Formula; Space group; Method; Result
CsTmCdTe3; Cmcm; r²SCAN+rVV10; "rms displacement at 298 K (Cd, a) 0.127 Å; rms displacement at 298 K (Cd, b) 0.153 Å; rms displacement at 298 K (Cd, c) 0.115 Å; rms displacement at 298 K (Te, a) 0.114 Å; rms displacement at 298 K (Te, b) 0.124 Å; rms displacement at 298 K (Te, c) 0.112 Å"
Ca5MgSe6; C2/m; r²SCAN+rVV10; "rms displacement at 298 K (Ca, a) 0.095 Å; rms displacement at 298 K (Ca, b) 0.095 Å; rms displacement at 298 K (Ca, c) 0.095 Å; rms displacement at 298 K (Mg, a) 0.120 Å; rms displacement at 298 K (Mg, b) 0.120 Å; rms displacement at 298 K (Mg, c) 0.120 Å"
Ca1 Ge2 O6 Zn1; C2/c, no. 15; r2SCAN; "rms displacement at 298 K (Ca, a) 0.101 Å; rms displacement at 298 K (Ca, b) 0.087 Å; rms displacement at 298 K (Ca, c) 0.075 Å; rms displacement at 298 K (Zn, a) 0.101 Å; rms displacement at 298 K (Zn, b) 0.095 Å; rms displacement at 298 K (Zn, c) 0.083 Å"
ordered Hf0.75Zr0.25O2; P-1, no. 2; r2SCAN; "rms displacement at 298 K (O, a) 0.070 Å; rms displacement at 298 K (O, b) 0.071 Å; rms displacement at 298 K (O, c) 0.073 Å"
inverse spinel Mg2SnO4; Imma, no. 74; r2SCAN; "rms displacement at 298 K (Mg, a) 0.071 Å; rms displacement at 298 K (Mg, b) 0.072 Å; rms displacement at 298 K (Mg, c) 0.071 Å; rms displacement at 298 K (Sn, a) 0.064 Å; rms displacement at 298 K (Sn, b) 0.051 Å; rms displacement at 298 K (Sn, c) 0.057 Å"
V3MoS8; Cm; r²SCAN+rVV10; "rms displacement at 298 K (S, a) 0.090 Å; rms displacement at 298 K (S, b) 0.078 Å; rms displacement at 298 K (S, c) 0.079 Å"
Cr1 Mn2 O24 P6 V3; P1, no. 1; r²SCAN+U; "rms displacement at 298 K (Mn, a) 0.084 Å; rms displacement at 298 K (Mn, b) 0.084 Å; rms displacement at 298 K (Mn, c) 0.086 Å; rms displacement at 298 K (Cr, a) 0.061 Å; rms displacement at 298 K (Cr, b) 0.061 Å; rms displacement at 298 K (Cr, c) 0.061 Å"
Fe9 O10; P-1, no. 2; r²SCAN+U; "rms displacement at 298 K (Fe, a) 0.076 Å; rms displacement at 298 K (Fe, b) 0.073 Å; rms displacement at 298 K (Fe, c) 0.073 Å; rms displacement at 298 K (O, a) 0.078 Å; rms displacement at 298 K (O, b) 0.076 Å; rms displacement at 298 K (O, c) 0.077 Å"
Ga1 Ir1 Mn1 O6; C2/c, no. 15; r²SCAN+U; "rms displacement at 298 K (Ir, a) 0.052 Å; rms displacement at 298 K (Ir, b) 0.047 Å; rms displacement at 298 K (Ir, c) 0.061 Å; rms displacement at 298 K (O, a) 0.071 Å; rms displacement at 298 K (O, b) 0.068 Å; rms displacement at 298 K (O, c) 0.078 Å"
18H-SiC; P3m1; r2SCAN; "rms displacement at 298 K (Si, c) 0.050 Å; rms displacement at 298 K (Si, perpendicular to c) 0.049 Å; rms displacement at 298 K (C, c) 0.054 Å; rms displacement at 298 K (C, perpendicular to c) 0.054 Å"
Mg2InPN4; Pmn21; r2SCAN; "rms displacement at 298 K (Mg, a) 0.069 Å; rms displacement at 298 K (Mg, b) 0.067 Å; rms displacement at 298 K (Mg, c) 0.073 Å; rms displacement at 298 K (In, a) 0.065 Å; rms displacement at 298 K (In, b) 0.066 Å; rms displacement at 298 K (In, c) 0.067 Å"
columbite-type CaNb2O6; -; r2SCAN; "rms displacement at 298 K (Ca, a) 0.082 Å; rms displacement at 298 K (Ca, b) 0.090 Å; rms displacement at 298 K (Ca, c) 0.081 Å; rms displacement at 298 K (Nb, a) 0.065 Å; rms displacement at 298 K (Nb, b) 0.069 Å; rms displacement at 298 K (Nb, c) 0.061 Å"
Cu1 Eu1 F1 Se1; P4/nmm, no. 129; r2SCAN; "rms displacement at 298 K (Eu, c) 0.102 Å; rms displacement at 298 K (Eu, perpendicular to c) 0.090 Å; rms displacement at 298 K (Cu, c) 0.131 Å; rms displacement at 298 K (Cu, perpendicular to c) 0.166 Å; rms displacement at 298 K (Se, c) 0.109 Å; rms displacement at 298 K (Se, perpendicular to c) 0.101 Å"
Ba2 Na2 O2 S4 U1; P-1, no. 2; r2SCAN; "rms displacement at 298 K (S, a) 0.140 Å; rms displacement at 298 K (S, b) 0.117 Å; rms displacement at 298 K (S, c) 0.116 Å"
La2 O2 Te1; I4/mmm, no. 139; r2SCAN; "rms displacement at 298 K (La, c) 0.081 Å; rms displacement at 298 K (La, perpendicular to c) 0.076 Å; rms displacement at 298 K (O, c) 0.097 Å; rms displacement at 298 K (O, perpendicular to c) 0.081 Å; rms displacement at 298 K (Te, c) 0.100 Å; rms displacement at 298 K (Te, perpendicular to c) 0.102 Å"
AgInGeTe4; I-4; r²SCAN+rVV10; "rms displacement at 298 K (Ag, c) 0.159 Å; rms displacement at 298 K (Ag, perpendicular to c) 0.153 Å; rms displacement at 298 K (In, c) 0.126 Å; rms displacement at 298 K (In, perpendicular to c) 0.131 Å; rms displacement at 298 K (Ge, c) 0.112 Å; rms displacement at 298 K (Ge, perpendicular to c) 0.116 Å"